Ta3NbN4O4 in P1 / DFT (PBEsol) / lattice constant a 4.953 Å / lattice constant b 5.023 Å / lattice constant c 5.172 Å / density 9.900 g/cm³ / mean distance to the nearest neighbour 2.017 Å
FeCo$_2$Pt in P4/mmm, No. 123 / DFT (r2SCAN) / net magnetic moment 1.8 μB/atom